| formula | system | theory | remark | C-Y separation at the saddle point (bond formed in the reaction) [Å] | Al-F separation at the saddle point (bond formed in the reaction) [Å] | r(Al-C) at the TS, bond broken [Å] | r‡(F-Y), shorter of two cleaved bonds [Å] | F-Y interatomic distance at the saddle point, longer of two bonds the reaction breaks [Å] | lower bound on the barrier's imaginary frequency along the reaction coordinate at the transition state [cm⁻¹] |
|---|---|---|---|---|---|---|---|---|---|
| YF$_3$(010) | ligand transfer F* + Al(CH3)3 → CH3* + AlF(CH3)2, which hands CH3 to a top Y atom (originally bonded to 8 F), 1.66 nm² cell | r2SCAN+rVV10 | the saddle may be that of another motion | 2.53 | 1.69 | 3.44 | 2.27 | 4.88 | 44 |